First-principles data

CuZn2AlSe4 in I-42m, #121, p-type carriers; HSE06 + SOC; largest ratio of power factor to scattering time at 300 K with a thermopower of at least 100 μV/K in magnitude 8.5 ×10¹⁰ W/(m K² s)
gallium(III) telluride in I4_1md, #109, n-type carriers; r2SCAN + SOC (remark: The undoped crystal's own electrons and holes change the coefficient by 10 μV/K or more up to 10¹⁸ per cm³ at 900 K, and the second set's often at heavier doping and lower temperature too. Those values hang on the gap, and on giving electrons and holes the same relaxation time. r2SCAN usually makes a gap too narrow. HSE06 gives these bands a gap of 1.41 eV); largest ratio of power factor to scattering time at 300 K with a thermopower of at least 100 μV/K in magnitude 12 ×10¹⁰ W/(m K² s)